First-principles data

Crystal & Space group & System & Theory & Result \\
\hline
RbTe & No. 55 & - & PBEsol & maximum first-shell bond length around rubidium 3.893 angstrom \\
Li$_{2}$RbBrCl$_{2}$ & No. 71 & - & HSE06 & maximum first-shell bond length around rubidium 3.483 angstrom \\
Sc$_{5}$RbTe$_{4}$Se$_{4}$ & No. 8 & +3.6% biaxial strain parallel to (001) & r2SCAN & maximum first-shell bond length around rubidium 4.587 angstrom; out-of-plane strain normal to (001) -2.528 % \\
Ag$_{2}$Rb$_{5}$KBr$_{4}$ & No. 12 & uniaxially strained by -1.5% along [100] & HSE06 & maximum first-shell bond length around rubidium 3.655 angstrom; average Poisson strain 0.464 % \\
Cs3RbOI2 & Immm & -1% biaxial strain in the (001) plane & HSE06 & maximum first-shell bond length around rubidium 2.839 angstrom; out-of-plane strain normal to (001) 0.491 % \\
GaInRb$_{2}$As$_{2}$O & No. 8 & at 1 GPa & HSE06 & maximum first-shell bond length around rubidium 3.078 angstrom; ΔV/V$_{0}$ -3.301 % \\
KRbCd2Ir2Cl12 & C2 & +2% uniaxial strain along [100] & r2SCAN & maximum first-shell bond length around rubidium 3.291 angstrom \\
RuRbS$_{2}$ & No. 15 & at 1.5 GPa & r2SCAN & maximum first-shell bond length around rubidium 3.460 angstrom; ΔV/V$_{0}$ -5.660 % \\